DFT results

[GGA-PBEsol] RuPtNi4Si6 [Pmm2]: enthalpy of formation = -0.57 eV/atom
[r²SCAN] Nb2PdTe4 [C2/m]: enthalpy of formation = -0.49 eV/atom
[GGA-PBEsol] MoSi4C5 [R3m]: enthalpy of formation = -0.05 eV/atom
[LDA] K2AgCl [Cmcm]: enthalpy of formation = -1.03 eV/atom
[PET-OMat-S (machine-learned potential)] NiCo2CuAl4 [R-3m]: enthalpy of formation = -0.49 eV/atom
[GGA-PBEsol] GaAlPSb [P3m1]: enthalpy of formation = -0.17 eV/atom
[HSE] Pt2CoNiAl4 [P4mm]: enthalpy of formation = -0.83 eV/atom
[GGA-PBEsol] Sc3IrO6 [R-3]: enthalpy of formation = -2.84 eV/atom
[WC] C14 Mo2Co3Si (remark: doubtful: it includes the strain energy of another functional's geometry): enthalpy of formation = -0.33 eV/atom
[HSE06+D3(BJ)] ordered ZrSe1.5Te0.5 [P-6m2] (remark: doubtful: it includes the strain energy of another functional's geometry): enthalpy of formation = -1.25 eV/atom
[r2SCAN-L] TaNi6Ge [P4/mmm] (remark: doubtful: it includes the strain energy of another functional's geometry): enthalpy of formation = -0.27 eV/atom
[SCAN] RhTeCl [C2/m] (remark: doubtful: it includes the strain energy of another functional's geometry): enthalpy of formation = -0.72 eV/atom
[SOGGA] SrGeF6 [R-3m]: enthalpy of formation = -3.06 eV/atom
[PET-OMat-S (machine-learned potential)] Fe3RhSi4 [R3]: enthalpy of formation = -0.55 eV/atom
[GGA-PBEsol] CaZrSiGeO7 [P1]: enthalpy of formation = -2.87 eV/atom
[GGA-PBEsol] SrTiN2O8 [C2/c]: enthalpy of formation = -1.31 eV/atom
[GGA-PBEsol] WSn4C5 [P3m1]: enthalpy of formation = 0.83 eV/atom
[GGA-PBEsol] VPbO2 [R-3m]: enthalpy of formation = -1.61 eV/atom
[SevenNet-l3i5 (machine-learned potential)] Ta3MoCo2Cu2 [P4mm]: enthalpy of formation = -0.01 eV/atom
[MACE-MPA-0 (machine-learned potential)] Pb2Hf2ZrO8 [C2/m]: enthalpy of formation = -2.88 eV/atom
[r²SCAN] LiVO3 [R-3]: enthalpy of formation = -2.57 eV/atom
[PET-MAD-S 1.6 (machine-learned potential)] La2Pd2Cu [C2/m]: enthalpy of formation = -0.67 eV/atom
[GGA-PBEsol] WPt5Pd2 [Fmmm]: enthalpy of formation = -0.20 eV/atom
[mBEEF] MoNi5Si6 [P4mm]: enthalpy of formation = -0.35 eV/atom